{"compound": "Zn3SnO2N2", "space_group": "Pm", "method": "TASK", "theoretical Eg^dir − Eg (TASK) [eV]": 0.00}
{"compound": "NaBrF4", "space_group": "I4/mcm", "method": "TASK", "theoretical Eg^dir − Eg (TASK) [eV]": 0.00}
{"compound": "Cs2NiAs2", "space_group": "Cmcm", "method": "TASK", "theoretical Eg^dir − Eg (TASK) [eV]": 0.15}
{"compound": "Li2ScTa2N5", "space_group": "C2/m", "method": "TASK", "theoretical Eg^dir − Eg (TASK) [eV]": 0.18}
{"compound": "rocksaline MgMoN2", "method": "TASK", "theoretical Eg^dir − Eg (TASK) [eV]": 0.98}
{"compound": "SrTaF7", "space_group": "P21/m", "method": "TASK", "theoretical Eg^dir − Eg (TASK) [eV]": 0.07}
{"compound": "Li2WS4", "space_group": "P-42c", "method": "TASK", "theoretical Eg^dir − Eg (TASK) [eV]": 0.25}
{"compound": "Li5GaS4", "space_group": "P21/m", "method": "TASK", "theoretical Eg^dir − Eg (TASK) [eV]": 0.29}
{"compound": "Li3TaS4", "space_group": "P42/nmc", "method": "TASK", "theoretical Eg^dir − Eg (TASK) [eV]": 0.00}
{"compound": "Li2Si2S5", "space_group": "I-4", "method": "TASK", "theoretical Eg^dir − Eg (TASK) [eV]": 0.05}
{"compound": "Ra2YAuO6", "space_group": "Fm-3m", "method": "TASK", "theoretical Eg^dir − Eg (TASK) [eV]": 0.00}
{"compound": "Li4TiS4", "space_group": "I-42m", "method": "TASK", "theoretical Eg^dir − Eg (TASK) [eV]": 0.29}
{"compound": "PbO2", "space_group": "P-3m1", "method": "TASK", "theoretical Eg^dir − Eg (TASK) [eV]": 0.10}
{"compound": "Rb2LiLaCl6", "space_group": "P21/c", "method": "TASK", "theoretical Eg^dir − Eg (TASK) [eV]": 0.00}
{"compound": "AlNbN2", "space_group": "P63/mmc", "method": "TASK", "theoretical Eg^dir − Eg (TASK) [eV]": 0.34}
{"compound": "KTlTe2", "space_group": "I-4", "method": "TASK", "theoretical Eg^dir − Eg (TASK) [eV]": 0.11}
{"compound": "double perovskite Ba2YTaO6", "space_group": "Fm-3m", "method": "TASK", "theoretical Eg^dir − Eg (TASK) [eV]": 0.00}
{"compound": "LiPN2", "space_group": "I-42d", "method": "TASK", "theoretical Eg^dir − Eg (TASK) [eV]": 0.90}
{"compound": "NaNbF6", "space_group": "Fm-3m", "method": "TASK", "theoretical Eg^dir − Eg (TASK) [eV]": 0.00}
{"compound": "AgInSiS4", "space_group": "I-4", "method": "TASK", "theoretical Eg^dir − Eg (TASK) [eV]": 0.20}
{"compound": "BaHgO2", "space_group": "P63/mmc", "method": "TASK", "theoretical Eg^dir − Eg (TASK) [eV]": 0.50}
{"compound": "TmAgTe2", "space_group": "P3m1", "method": "TASK", "remark": "4f levels left out", "theoretical Eg^dir − Eg (TASK) [eV]": 0.70}
{"compound": "LiAlO2", "space_group": "P41212", "method": "TASK", "theoretical Eg^dir − Eg (TASK) [eV]": 0.00}
{"compound": "Hf3Sn2Se8", "space_group": "R-3m", "method": "TASK", "theoretical Eg^dir − Eg (TASK) [eV]": 0.21}